DFT results

Formula  Space group  Functional  Remark  Result
PdCd3  Pm-3m, cubic  CHGNet 0.3.0 (machine-learned potential)  -  volume 19.3 Å³ per atom
Ca3SnI8  P3m1, trigonal  rev-vdW-DF2  doubtful  hole mass (harmonic mean over directions) 2.378 m_e